Calculated properties

compound, system, functional, remark, ν̃_harm of the band's lowest-wavenumber component [cm-1], harmonic wavenumber of the highest mode in the band [cm-1]
OH-terminated α-cristobalite SiO2(101) with 4.9 single Si-OH groups per nm², "band of the Si-O stretch of OH bonded to Si (mixed with the motion of the slab's own bonds; bend of OH bonded to Si; the higher in wavenumber of 2 such; 2 modes per cell) at the reacting site before the step O-MoCl4* + SiH4 → O-MoHCl3* + SiH3Cl (earlier: MoCl5 binds at O-H and loses Cl as HCl), computational cell 1.6 nm² in area", r2SCAN+rVV10, such values missed their lab check in r2SCAN+rVV10, 963, 969